With CHGNet 0.3.0 (machine-learned potential), we obtain for Ba3Fe2O8 [R-3m] a single-crystal elastic constant C44 of 22.24 GPa and a ν_VRH of 0.416.
With EAM (force field), we obtain for Pt8Pd [I4/mmm] a single-crystal elastic constant C44 of 78.82 GPa, a ν_VRH of 0.396, a polycrystalline longitudinal sound velocity of 4.236 km/s, a transverse elastic wave velocity in the polycrystal of 1.758 km/s and a Debye temperature from elastic constants of 240.2 K.
With PET-OMat-S+D3(BJ) (machine-learned potential), we obtain for LaH2Cl [R-3m] a single-crystal elastic constant C44 of 11.27 GPa and a ν_VRH of 0.231.
Calculations on Sc4Sb3AsO12 [R3m] with MACE-MPA-0+D3(BJ) (machine-learned potential) yield a single-crystal elastic constant C44 of 25.25 GPa, a maximum zone-centre phonon frequency ω_max of the modelled cell of 698.2 cm-1, a ΔH_mix relative to ScAsO3 (R3m) and ScSbO3 (R3m) of 3.896 meV per atom, a ν_VRH of 0.311, a polycrystalline longitudinal sound velocity of 5.429 km/s and a transverse elastic wave velocity in the polycrystal of 2.841 km/s.
With PET-OMat-S (machine-learned potential), we obtain for Co4PdPt4Ni4 [I4/m] a single-crystal elastic constant C44 of 113.4 GPa, a maximum zone-centre phonon frequency ω_max of the modelled cell of 242.9 cm-1, a ΔH_mix relative to Co4Pt5Ni4 (I4/m) and Co4Pd5Ni4 (I4/m) of -12.96 meV per atom, a ν_VRH of 0.307, a polycrystalline longitudinal sound velocity of 4.673 km/s and a transverse elastic wave velocity in the polycrystal of 2.468 km/s.
Calculations on Ti2SnO6 [P-31m] with rigid-ion Morse (force field) yield a single-crystal elastic constant C44 of 129.1 GPa, a ν_VRH of 0.259, a polycrystalline longitudinal sound velocity of 8.436 km/s, a transverse elastic wave velocity in the polycrystal of 4.811 km/s and a Debye temperature from elastic constants of 717.1 K.
With PET-OMAD-S (machine-learned potential), we obtain for La5RuSe4 [I4/m] a single-crystal elastic constant C44 of 9.21 GPa, a ν_VRH of 0.351, a polycrystalline longitudinal sound velocity of 3.732 km/s, a transverse elastic wave velocity in the polycrystal of 1.788 km/s and a Debye temperature from elastic constants of 199.0 K.
With PET-MAD-S 1.6 (machine-learned potential), we obtain for TiPtAuCu [I-4m2] a single-crystal elastic constant C44 of 83.52 GPa, a ν_VRH of 0.357, a polycrystalline longitudinal sound velocity of 4.154 km/s, a transverse elastic wave velocity in the polycrystal of 1.956 km/s and a Debye temperature from elastic constants of 266.6 K.
Calculations on CaNi4Ga6 [P-6m2] with PET-OMat-S (machine-learned potential) yield a single-crystal elastic constant C44 of 41.10 GPa, a maximum zone-centre phonon frequency ω_max of the modelled cell of 233.0 cm-1, a ν_VRH of 0.347, a polycrystalline longitudinal sound velocity of 4.675 km/s, a transverse elastic wave velocity in the polycrystal of 2.262 km/s and a Debye temperature from elastic constants of 305.9 K.
Calculations on Zr4MnRh3 [P4/mmm] with MACE-MPA-0 (machine-learned potential) yield a single-crystal elastic constant C44 of 41.91 GPa, a ν_VRH of 0.364, a polycrystalline longitudinal sound velocity of 4.743 km/s, a transverse elastic wave velocity in the polycrystal of 2.191 km/s and a Debye temperature from elastic constants of 282.7 K.
Calculations on LaPd5Al2 [I4/mmm] with PET-MAD-S 1.6 (machine-learned potential) yield a single-crystal elastic constant C44 of 43.67 GPa, a ν_VRH of 0.329, a polycrystalline longitudinal sound velocity of 4.392 km/s, a transverse elastic wave velocity in the polycrystal of 2.216 km/s and a Debye temperature from elastic constants of 290.4 K.
With PET-OMat-S (machine-learned potential), we obtain for Ti4PdZn [P4/mmm] a single-crystal elastic constant C44 of 88.84 GPa, a ν_VRH of 0.350, a polycrystalline longitudinal sound velocity of 5.223 km/s, a transverse elastic wave velocity in the polycrystal of 2.509 km/s and a Debye temperature from elastic constants of 331.4 K.
With PET-OMat-S (machine-learned potential), we obtain for CrRh2 [P6_3/mmc] a single-crystal elastic constant C44 of 106.7 GPa, a ν_VRH of 0.263, a polycrystalline longitudinal sound velocity of 6.244 km/s, a transverse elastic wave velocity in the polycrystal of 3.539 km/s and a Debye temperature from elastic constants of 494.1 K.
With PET-MAD-S 1.6+D3(BJ) (machine-learned potential), we obtain for MgSnBi2 [I-42d] a single-crystal elastic constant C44 of 17.47 GPa and a ν_VRH of 0.338.
Calculations on GaGeSe [R-3m] with DFT (LDA) yield a single-crystal elastic constant C44 of 11.02 GPa and a ν_VRH of 0.261.
Calculations on Mn4AlC2As [P-6m2] with DFT-r2SCAN (remark: doubtful) yield a single-crystal elastic constant C44 of 98.21 GPa, a ν_VRH of 0.216, a polycrystalline longitudinal sound velocity of 6.097 km/s, a transverse elastic wave velocity in the polycrystal of 3.669 km/s and a Debye temperature from elastic constants of 536.9 K.